Simulation summary

* SiO2 on Si0.75Ge0.25(001) strained to the silicon lattice, Si dangling bond (backed by two Si and one Ge, a model of the Pb1 centre) near the interface, 1.0 Å into the Si0.75Ge0.25 from interface 1, total charge +1, reaction: Si-F → bare Si + F in a nearby bond: r²SCAN (remark: one path at one site in one model; the bonds that change differ from those named; the products have a lower arrangement; not checked against measurements) FS energy w.r.t. neutral passivated site + h⁺ at E_VBM(Si0.75Ge0.25) 2.39 eV